DFT results

## HF₂⁻ attack on a Ti(OH)₃-OTi(OH)₃ cluster representing TiO₂ with Ti–O bond rupture in aqueous medium, no explicit water beyond the model, etchant concentration 1 mol·L⁻¹, initial binding of the new group at the metal
LC-ωPBE-D3(BJ)/SMD//B3LYP-D4 results
remark: this method missed its lab check; includes the metal's uptake of water; the metal may hold too few waters; with so few waters the separated reactants lie too high, so the etchant seems too reactive; forms with a further bridge, which can be much lower, were left out
free energy of the pre-reaction complex with respect to the isolated reactants at 25 °C: -5.9 kJ/mol
Gibbs free energy of the first transition state (Ti-F bond formation and H transfer) relative to the separated reactants at 25 °C: 6.2 kJ/mol
ΔG(INT1) at 25 °C relative to separated reactants (scissile bond intact, incoming non-water ligand coordinated to the metal): -31.1 kJ/mol
Gibbs free energy of TS2 (Ti–F bond formation) relative to the separated reactants at 25 °C: -10.6 kJ/mol
relative Gibbs energy ΔG of INT2 (bond uncleaved, incoming non-water group bound to the metal, 25 °C, separated reactants as zero): -60.8 kJ/mol
relative Gibbs energy of TS3 (Ti-O scission, 25 °C, separated reactants = 0): -17.1 kJ/mol

## the aqueous cleavage of the Si-O bond of Si(OSiH3)2(O⁻)-OSiH3 (a cluster model of SiO2 in an alkali) by OH⁻, 3 further explicit waters, etchant at 1 mol/L, associative path
ωB97M-V/C-PCM//B3LYP-D4 results
remark: this method missed its lab check; continuum solvation is poor at so high a charge
free energy of the pre-reaction complex with respect to the isolated reactants at 25 °C: 22.6 kJ/mol
Gibbs free energy of the first transition state (Si-O bond formation and H transfer) relative to the separated reactants at 25 °C: 76.4 kJ/mol
relative Gibbs energy of the intermediate adduct (25 °C, separated reactants taken as zero): 25.9 kJ/mol
Gibbs energy of the Si–O cleavage transition state (TS2) at 25 °C measured from the reactants at infinite separation: 36.4 kJ/mol
relative free energy of the product complex (PC) at 25 °C, with the sum of the isolated reactants set to zero: -16.2 kJ/mol

## Si-O bond-breaking reaction in wet etching of borosilicate glass (modeled as a Si(OH)₃-OB(OH)₂ cluster) by aqueous H₂PO₄⁻, extra explicit waters: 3, etchant: 1 M, mechanism: associative
LC-ωPBE-D3(BJ)/SMD//B3LYP-D4 results
remark: this method missed its lab check
free energy of the pre-reaction complex with respect to the isolated reactants at 25 °C: 1.7 kJ/mol
G(TS1) − G(separated reactants) for Si–O formation at 25 °C: 25.1 kJ/mol
relative Gibbs energy of the intermediate adduct (25 °C, separated reactants taken as zero): 19.8 kJ/mol
Gibbs free energy of TS2 (Si–O bond cleavage with H transfer) relative to the separated reactants at 25 °C: 49.4 kJ/mol
relative free energy of the product complex (PC) at 25 °C, with the sum of the isolated reactants set to zero: 4.6 kJ/mol

## aqueous cleavage of the Sn-O bond of Sn(CH3)(OH)2-OSn(OH)2CH3 (a cluster model of a tin-oxo resist) by water (helped by NH3), 1 M etchant, +3 explicit H2O, hydrolytic cleavage
ωB97M-V/C-PCM//B3LYP-D4 results
remark: this method missed its lab check; includes the metal's uptake of water; the metal may hold too few waters; forms with a further bridge, which can be much lower, were left out
free energy of the pre-reaction complex with respect to the isolated reactants at 25 °C: -43.2 kJ/mol
relative Gibbs free energy of the Sn–O cleavage TS at 25 °C (separated reactants = 0): -11.5 kJ/mol
relative free energy of the product complex (PC) at 25 °C, with the sum of the isolated reactants set to zero: -22.0 kJ/mol